First-principles data

DFT-HSE06 gives Mg2NpRb3Se6 [C2/m] a computed least direct gap of 1.43 eV. r²SCAN+rVV10 gives TlDyCdCl6 [P-31c] (remark: 4f levels left out) a computed least direct gap of 4.01 eV, a computed band gap with spin-orbit coupling of 3.96 eV and a computed least direct gap with spin-orbit coupling of 3.96 eV. DFT-HSE06 gives Ag5RbS3 [P-62c] a computed least direct gap of 1.29 eV and a computed band gap with spin-orbit coupling of 1.24 eV. DFT-r2SCAN predicts that Cs3Mo3NdO12 [Pnma] (remark: 4f levels left out) has a computed least direct gap of 4.20 eV. DFT-HSE06 gives NiTa2O6 (nickel tantalate) [Pbcn] a computed least direct gap of 4.96 eV and a computed band gap with spin-orbit coupling of 4.65 eV. DFT-HSE06 predicts that Cs2F7Hg2 [P-1] has a computed least direct gap of 0.79 eV and a computed band gap with spin-orbit coupling of 0.71 eV. DFT-HSE06 gives Cl6H8MoN2 [C2/m] a computed least direct gap of 1.43 eV. DFT-HSE06 gives AsBeHSr [P3m1] a computed least direct gap of 3.05 eV and a computed band gap with spin-orbit coupling of 2.13 eV. DFT-HSE06 predicts that LiMn2(PO4)2·2H2O [P1] has a computed least direct gap of 2.31 eV. DFT-HSE06 gives Cs5H3Br2 [C2/m] a computed least direct gap of 3.87 eV and a computed band gap with spin-orbit coupling of 3.83 eV. DFT-HSE06 predicts that KEuMnO3 [Cmcm] has a computed least direct gap of 1.74 eV. DFT-HSE06 gives CuLi2Se4U [P2/m] a computed least direct gap of 0.41 eV. DFT-HSE06 predicts that Sr3WO6 (tristrontium tungstate) [P2_1/c] has a computed least direct gap of 4.75 eV, a computed band gap with spin-orbit coupling of 4.50 eV and a computed least direct gap with spin-orbit coupling of 4.70 eV. r²SCAN+rVV10 gives BrEuHS [P6_3mc] a computed least direct gap of 0.83 eV. DFT-HSE06 predicts that C11H16N2O5S [P-1] has a computed least direct gap of 3.11 eV and a computed band gap with spin-orbit coupling of 3.04 eV. DFT-HSE06 gives CsNpO4 [P4/mmm] a computed least direct gap of 2.57 eV, a computed band gap with spin-orbit coupling of 1.67 eV and a computed least direct gap with spin-orbit coupling of 2.17 eV.